Simulation summary

| crystal | symmetry | theory | result |
|---|---|---|---|
| Au2AlGe3As | Pmma | DFT (r2SCAN) | average volume per atom 21.5 Å^3/atom |
| Sc15Ga5Sn4 | Cmcm | DFT (r2SCAN) | mass density 4.69 g cm⁻³; decomposition energy (negative if stable) 4 meV per atom; E_coh per atom 4.32 eV atom⁻¹; N(EF) 0.61 per eV per atom |
| Sr12BiTa7O32 | P1 | hybrid DFT (HSE06) | calculated energy band gap 3.63 eV |
| Hg2Mo3I8 | P-1 | r2SCAN+rVV10 | decomposition energy (negative if stable) 7 meV per atom |